{"formula": "Na2MgH4", "sg": "#139", "xc": "TASK", "mean electron effective mass [m_e]": 0.59}